Simulation summary

r2SCAN+rVV10 gives La$_3$AuSnSe$_7$ (space group P6$_3$) a m$_e$* (DOS) of 1.3 m_e, a N$_C$ (300 K) of 3.7e+19 cm^-3, an energy offset of the second conduction band from the first of 0.35 eV, a m$_h$* of 1.0 m_e, a m$_{dh}$* of 1.9 m_e and a valence-band effective DOS at 300 K of 6.6e+19 cm^-3.
r2SCAN+rVV10 gives Rb$_2$NaIrCl$_6$ (space group P$\bar{3}$m1) a m$_e$* (DOS) of 3.8 m_e, a N$_C$ (300 K) of 1.9e+20 cm^-3, an energy offset of the second conduction band from the first of 0.39 eV, a m$_h$* of 4.2 m_e, a m$_{dh}$* of 7.0 m_e and a valence-band effective DOS at 300 K of 4.6e+20 cm^-3.
r2SCAN+U predicts that Cs2U3ReO12 (space group R-3m) has a m$_e$* (DOS) of 9.5 m_e, a N$_C$ (300 K) of 7.3e+20 cm^-3, an energy of the next same-spin conduction band above the lowest conduction band of 0.00 eV, a m$_h$* of 44 m_e, a m$_{dh}$* of 18 m_e and a valence-band effective DOS at 300 K of 2e+21 cm^-3.
r2SCAN+U gives KCa$_2$CeBr$_8$ (space group P2/m) a m$_e$* (DOS) of 19 m_e, a N$_C$ (300 K) of 2e+21 cm^-3, an energy of the next same-spin conduction band above the lowest conduction band of 0.00 eV, a separation between E$_c$↑ and E$_c$↓ of 0.88 eV, a m$_{dh}$* of 20 m_e and a valence-band effective DOS at 300 K of 2.2e+21 cm^-3.
r2SCAN+rVV10 gives K$_2$P$_2$S$_6$ (space group Immm) a m$_e$* (DOS) of 1.7 m_e, a N$_C$ (300 K) of 5.7e+19 cm^-3, an energy offset of the second conduction band from the first of 0.72 eV, a m$_h$* of 1.0 m_e, a m$_{dh}$* of 3.2 m_e and a valence-band effective DOS at 300 K of 1.4e+20 cm^-3.
r2SCAN+rVV10 gives C$_8$H$_7$CoN$_3$OS$_2$ (space group P$\bar{1}$) a m$_e$* (DOS) of 20 m_e, a N$_C$ (300 K) of 2.3e+21 cm^-3, an energy of the next same-spin conduction band above the lowest conduction band of 0.00 eV, an in-plane effective mass of holes of 36 m_e, a m$_{dh}$* of 11 m_e and a valence-band effective DOS at 300 K of 9.7e+20 cm^-3.
r2SCAN+U predicts that Li$_3$V$_5$O$_8$ (space group C2/m) has a m$_e$* (DOS) of 2.2 m_e, a N$_C$ (300 K) of 8.3e+19 cm^-3, an energy of the next same-spin conduction band above the lowest conduction band of 0.49 eV, a separation between E$_c$↑ and E$_c$↓ of 0.09 eV, a m$_h$* of 2.9 m_e and a m$_{dh}$* of 6.6 m_e.
DFT-r2SCAN predicts that Cu2InO4 (space group I41/a) has a m$_e$* (DOS) of 2.7 m_e, a N$_C$ (300 K) of 1.1e+20 cm^-3, an energy of the next same-spin conduction band above the lowest conduction band of 0.33 eV, a m$_h$* of 3.8 m_e, a m$_{dh}$* of 8.8 m_e and a valence-band effective DOS at 300 K of 6.6e+20 cm^-3.
DFT-r2SCAN predicts that La$_2$SF$_4$ (space group P4$_2$/mnm) has a m$_e$* (DOS) of 2.9 m_e, a N$_C$ (300 K) of 1.2e+20 cm^-3, an energy offset of the second conduction band from the first of 0.02 eV, a m$_h$* of 3.7 m_e, a m$_{dh}$* of 4.5 m_e and a valence-band effective DOS at 300 K of 2.4e+20 cm^-3.
r2SCAN+rVV10 predicts that Cs$_5$OBrCl$_2$ (space group Immm) has a m$_e$* (DOS) of 0.43 m_e, a N$_C$ (300 K) of 7.2e+18 cm^-3, an energy offset of the second conduction band from the first of 0.86 eV, a m$_h$* of 0.97 m_e, a m$_{dh}$* of 5.9 m_e and a valence-band effective DOS at 300 K of 3.6e+20 cm^-3.
r2SCAN+rVV10 predicts that ordered TlI$_{0.5}$Br$_{1.5}$ (space group Ibam) has a m$_e$* (DOS) of 3.8 m_e, a N$_C$ (300 K) of 1.9e+20 cm^-3, an energy offset of the second conduction band from the first of 0.00 eV, a m$_h$* of 1.1 m_e, a m$_{dh}$* of 1.0 m_e and a valence-band effective DOS at 300 K of 2.6e+19 cm^-3.
r2SCAN+rVV10 gives SmYGeBr2 (space group P3m1) a m$_e$* (DOS) of 1.1 m_e, a N$_C$ (300 K) of 2.7e+19 cm^-3, an energy offset of the second conduction band from the first of 2.41 eV, a m$_h$* of 1.1 m_e, a m$_{dh}$* of 2.4 m_e and a valence-band effective DOS at 300 K of 9.6e+19 cm^-3.
r2SCAN+rVV10 predicts that CsHICl (space group Pm) has a m$_e$* (DOS) of 0.50 m_e, a N$_C$ (300 K) of 9e+18 cm^-3, an energy offset of the second conduction band from the first of 0.44 eV, a m$_h$* of 1.7 m_e, a m$_{dh}$* of 4.2 m_e and a valence-band effective DOS at 300 K of 2.1e+20 cm^-3.
r2SCAN+rVV10 predicts that Sm$_6$NiBr$_{10}$ (space group P$\bar{1}$) has a m$_e$* (DOS) of 0.98 m_e, a N$_C$ (300 K) of 2.5e+19 cm^-3, an energy offset of the second conduction band from the first of 0.12 eV, a m$_h$* of 1.6 m_e, a m$_{dh}$* of 2.2 m_e and a valence-band effective DOS at 300 K of 8.4e+19 cm^-3.
r2SCAN+rVV10 predicts that Cs$_2$Nd$_2$PaS$_6$ (space group C2/m) has a m$_e$* (DOS) of 0.85 m_e, a N$_C$ (300 K) of 2e+19 cm^-3, an energy of the next same-spin conduction band above the lowest conduction band of 0.10 eV, a separation between E$_c$↑ and E$_c$↓ of 0.08 eV, a m$_h$* of 30 m_e and a m$_{dh}$* of 8.6 m_e.
r2SCAN+U gives Ca3Co3(AsO4)4 (space group P21/c) a m$_e$* (DOS) of 2.0 m_e, a N$_C$ (300 K) of 7e+19 cm^-3, an energy of the next same-spin conduction band above the lowest conduction band of 0.00 eV, a m$_{dh}$* of 14 m_e, a valence-band effective DOS at 300 K of 1.3e+21 cm^-3 and an energy offset ΔE to the next same-spin valence band of 0.00 eV.